DFT results

* post-perovskite CaIrO3, fluorine on the oxygen site (FO) (5-fold site), 1 in 18: vdW-DF-cx (remark: doubtful: it includes the strain energy of another functional's geometry) substitution energy -0.39 eV
* monoclinic Ga2O3: PBEsol+D3 calculated smallest direct gap 2.236 eV; vs experiment: smallest direct gap = 4.9 eV (β, ARPES)